First-principles data

4H-SiC, nitrogen–magnesium complex (N_{C}–Mg_{Si}), 4H polytype, C(h) and Si(k) sites, q = 0, S = 1/2, ~C1 by DD-PBE0 on HSE06 geometries → N↑ − N↓ summed over all C atoms 0.90 electrons, N↑ − N↓ summed over all Mg atoms 0.05 electrons, N↑ − N↓ summed over all N atoms 0.01 electrons, N↑ − N↓ summed over all Si atoms 0.04 electrons